Computed values

| Formula | System | Functional | Remark | Spontaneous polarization (half the charge switched along c) [μC/cm²] |
|---|---|---|---|---|
| polar orthorhombic (Pca21) Hf0.5Zr0.5O2 | Hf16Zr16O64 SQS (one configuration), (011) film strained biaxially by +3%, collective polarization reversal, o-t-o path | DFT (r2SCAN) | not checked against measurements; the tetragonal structure is distorted | 40.1 |